BaPdGe3, thin (100)-oriented layer, about 9 Å thick, with Rh for the outermost Pd by HSEsol -> density of electronic states g(E) within roughly 0.2 eV on either side of the Fermi level 0.501 states/eV per atom
AuBi(010) slab in Fddd, 9.1 Å film by PBEsol (remark: doubtful) -> density of electronic states g(E) within roughly 0.2 eV on either side of the Fermi level 0.489 states/eV per atom
V3Mo2Pd(110) slab in P4/mmm, 8.7 Å film by SOGGA -> density of electronic states g(E) within roughly 0.2 eV on either side of the Fermi level 1.063 states/eV per atom
BaMgAu2, thin (11-20)-oriented layer, about 14 Å thick (on the ordered crystal's own axes), with Cu for the outermost Au by PBEsol -> density of electronic states g(E) within roughly 0.2 eV on either side of the Fermi level 0.543 states/eV per atom
Ni2AuGa, thin (100)-oriented layer, about 9 Å thick (on the ordered crystal's own axes) by HSE06 -> density of electronic states g(E) within roughly 0.2 eV on either side of the Fermi level 0.385 states/eV per atom
Ba3In2Ge2 in Immm, (100) surface, 8.9 Å film by PBEsol -> density of electronic states g(E) within roughly 0.2 eV on either side of the Fermi level 0.849 states/eV per atom
Ta8Ir in I4/mmm by HSE06 -> density of electronic states g(E) within roughly 0.2 eV on either side of the Fermi level 0.732 states/eV per atom
Pd5Cu4(110) slab in I4/mmm, 22.7 Å film by PBEsol -> density of electronic states g(E) within roughly 0.2 eV on either side of the Fermi level 0.829 states/eV per atom
NbMo2S2Se4 in Cm by OFR2 -> density of electronic states g(E) within roughly 0.2 eV on either side of the Fermi level 0.396 states/eV per atom
Ti3MoIr in Cmcm, (001) surface, 4.4 Å film by MS0 -> density of electronic states g(E) within roughly 0.2 eV on either side of the Fermi level 0.827 states/eV per atom
Y4Ru2Ag, (0001) film, about 8 Å thick (on the ordered crystal's own axes) by optPBE-vdW -> density of electronic states g(E) within roughly 0.2 eV on either side of the Fermi level 0.566 states/eV per atom
Co3NiSiGe in Pmn21, (100) surface, 3.7 Å film by PBEsol -> density of electronic states g(E) within roughly 0.2 eV on either side of the Fermi level 1.162 states/eV per atom, degree of spin polarisation around EF -50.28 %, maximum local spin moment 1.388 μB
Ru2Ir3Zn(110) slab in P4/mmm, 7.6 Å film by r2SCAN -> density of electronic states g(E) within roughly 0.2 eV on either side of the Fermi level 1.081 states/eV per atom
Sc2ZrN3, (001) film, about 10 Å thick ({110} on the underlying cubic axes), with Al for the outermost Sc by HSE06 -> density of electronic states g(E) within roughly 0.2 eV on either side of the Fermi level 0.272 states/eV per atom
MnSeTe in P3m1, isolated sheet, 2 layers by r²SCAN+rVV10 -> density of electronic states g(E) within roughly 0.2 eV on either side of the Fermi level 0.378 states/eV per atom, degree of spin polarisation around EF 77.94 %, maximum local spin moment 3.558 μB
Zr2BTe(11-20) slab in P63/mmc, 7.2 Å film by PBEsol -> density of electronic states g(E) within roughly 0.2 eV on either side of the Fermi level 0.556 states/eV per atom
Pd2AuSi4 in R-3m by rev-vdW-DF2 -> density of electronic states g(E) within roughly 0.2 eV on either side of the Fermi level 0.286 states/eV per atom
Mg8La(110) slab in I4/mmm, 6.8 Å film by r²SCAN+SOC -> density of electronic states g(E) within roughly 0.2 eV on either side of the Fermi level 0.527 states/eV per atom
La2Y3(0001) slab in R-3m, 14.5 Å film by vdW-DF2 -> density of electronic states g(E) within roughly 0.2 eV on either side of the Fermi level 2.089 states/eV per atom
Ta2SnSe4(100) slab in Imm2, 3.4 Å film by PBEsol (remark: doubtful) -> density of electronic states g(E) within roughly 0.2 eV on either side of the Fermi level 0.684 states/eV per atom
LaCrAs2, thin (11-20)-oriented layer, about 8 Å thick (on the ordered crystal's own axes) by HSEsol -> density of electronic states g(E) within roughly 0.2 eV on either side of the Fermi level 0.212 states/eV per atom, degree of spin polarisation around EF 47.61 %, maximum local spin moment 3.260 μB
Ti4CoAl3(010) slab in Cm, 4.5 Å film by r2SCAN -> density of electronic states g(E) within roughly 0.2 eV on either side of the Fermi level 0.535 states/eV per atom, degree of spin polarisation around EF 23.86 %, maximum local spin moment 1.723 μB
Ga8Al3 in C2/m, (100) surface, 8.5 Å film by LDA (remark: doubtful: the cells may differ in a second way, such as a distortion that only some of them made, so their differences needn't come from the stated change) -> density of electronic states g(E) within roughly 0.2 eV on either side of the Fermi level 0.343 states/eV per atom
ordered Ta0.5Nb0.5C(001) slab in I41/amd, 6.7 Å film by r²SCAN+SOC -> density of electronic states g(E) within roughly 0.2 eV on either side of the Fermi level 0.340 states/eV per atom
IrSnSe4 in C2/m, isolated sheet, 4 layers by r²SCAN+D3(BJ)-ATM -> density of electronic states g(E) within roughly 0.2 eV on either side of the Fermi level 0.581 states/eV per atom
YZrP2 in R-3m, (10-10) surface, 11.0 Å film by HSE06 -> density of electronic states g(E) within roughly 0.2 eV on either side of the Fermi level 0.412 states/eV per atom
LaRuFeP2(100) slab in I-4m2, 9.8 Å film by LDA -> density of electronic states g(E) within roughly 0.2 eV on either side of the Fermi level 0.732 states/eV per atom
NiTe(11-20) slab in R3m, 20.7 Å film by r2SCAN -> density of electronic states g(E) within roughly 0.2 eV on either side of the Fermi level 0.511 states/eV per atom
La2Pd6Al, thin (10-10)-oriented layer, about 10 Å thick (on the ordered crystal's own axes), with Lu for the outermost La by LDA -> density of electronic states g(E) within roughly 0.2 eV on either side of the Fermi level 0.381 states/eV per atom
TiWMoAl(110) slab in F-43m, 8.8 Å film by PBEsol -> density of electronic states g(E) within roughly 0.2 eV on either side of the Fermi level 0.737 states/eV per atom
Ca2Ru3O8(110) slab in C2/m, 9.9 Å film by r2SCAN -> density of electronic states g(E) within roughly 0.2 eV on either side of the Fermi level 0.282 states/eV per atom, maximum local spin moment 1.171 μB
MgScPt(001) slab in Pnma, 16.5 Å film by HISS -> density of electronic states g(E) within roughly 0.2 eV on either side of the Fermi level 0.448 states/eV per atom